Calculated properties

Q: What does r2SCAN give for Sc3Zr3TaN8 [R-3m]?
A: The bulk modulus is 216 GPa.